{"formula": "wurtzite AlN", "sg": "P63mc", "case": "As on Al's site, charge -3, spin 1/2, about C1 symmetry, nucleus: Al with 4 N at 1.87 to 1.95 Å and 1 As at 2.52 Å, 2.52 Å from the atom with the most spin", "xc": "r²SCAN on HSE06 geometries", "remark": "this charge is never the stable one; the isotropic part lacks core polarization", "isotropic hyperfine parameter a for ²⁷Al [MHz]": 31.6, "axial hyperfine coupling constant b of ²⁷Al with A∥ = a + 2b [MHz]": 8.95}
{"formula": "sapphire (Al2O3)", "case": "carbon-for-aluminum substitution paired with a vacant aluminum site, charge -1, spin 1/2, about C1 symmetry, nucleus: Al with 6 O at 1.83 to 1.98 Å, 1.93 Å from the atom with the most spin", "xc": "PBEsol on HSE06 geometries", "remark": "the isotropic part lacks core polarization", "isotropic hyperfine parameter a for ²⁷Al [MHz]": -13.0, "axial hyperfine coupling constant b of ²⁷Al with A∥ = a + 2b [MHz]": 0.97}